Calculated properties

Q: What does DFT-PBEsol give for the band of the Si-H stretch of SiH bonded to Ge and two Si (one mode per cell) at the reacting site before the step H* + H* → H2(g) (at two bonded surface atoms (Ge-H and Ge-H)) on H-terminated Si(110) (lateral cell size 1.3 nm²) (remark: not checked against measurements; rough, from few k-points)?
A: The IR intensity per cell summed over both in-plane directions is 64 km/mol.

Q: What does r²SCAN+rVV10 give for the band of the Si-O stretch of OH bonded to Si (mixed with the motion of the slab's own bonds; Si-O stretch of O bonded to Hf and Si; one mode per cell) at the reacting site before the step O-H* + (O)2HfCl2* → (O)3HfCl* + HCl (earlier: HfCl4 binds at O-H and loses Cl as HCl, then the grafted group loses Cl as HCl to another O-H) on amorphous SiO2 with 4.1 OH/nm² (lateral cell size 1.5 nm²) (remark: not checked against measurements; one small patch, and a learned potential made the glass)?
A: The IR intensity per cell with the field normal to the surface is 0.1 km/mol.